Simulation summary

Calculations on one impact of a neutral 25 eV Ar atom on bare Mo(110) (incident along the normal, aimed at a point 0.1 Å from the highest Mo atom, on a line that passes 0.10 Å from Mo at the top and 1.47 Å from Mo 2.1 Å below the top, slab at 0 K) with r²SCAN molecular dynamics (remark: one trajectory, not a mean) yield a maximum depth d_max of Ar below the topmost host atom (negative above it) of -1.40 Å, a nearest approach of the impinging particle to any molybdenum atom of 1.52 Å and a maximum recoil energy of any Mo target atom of 15.97 eV.